formula & symmetry & system & experiment & theory & result \\
\hline
AlLa2Te & R-3m & - & - & PBEsol+SOC & D(E) averaged from about 0.2 eV below to about 0.2 eV above E_F 0.642 states/eV per atom \\
BeO & P42/mnm & under uniaxial strain of -3% in the [100] direction & unstrained BeO (rutile, P42/mnm): density = 2.69 g/cm³ (high-temperature form, above about 2050 C); unstrained BeO (β, P42/mnm): a = 4.75, c = 2.74 Å & hybrid DFT (HSE06) & c lattice constant 2.692 Å; ρ_calc 2.975 g/cm³; ⟨d_NN⟩ 1.610 Å; minimum first-shell coordination distance d_min of O 1.610 Å; first-shell O bond distance (max.) 1.666 Å; ⟨ε_⊥⟩ 0.748 % \\